## Ta5W4Ru (P4/mmm, no. 123)
GGA-PBEsol results
N(E) within ~0.2 eV of E_F: 0.495 states/eV per atom
G_VRH: 97.72 GPa
polycrystalline Young's modulus (Hill): 261.3 GPa
elastic constant C11: 418.6 GPa
elastic constant C12: 198.6 GPa
elastic constant C13: 185.4 GPa

## Ti2Ta2Zn(010) slab (Fmmm, no. 69), 4.3 Å thin film
GGA-PBEsol results
specific surface energy: 2.03 J/m2

## La2RuIrP2O2 (P-4m2), neutral Ir vacancy, 32-atom cell, from the pure elements
r²SCAN+rVV10 results
formation enthalpy: 2.10 eV

## K2CdSbH (P2_1/m, no. 11)
HSE results
formation energy from the elements: -0.38 eV atom⁻¹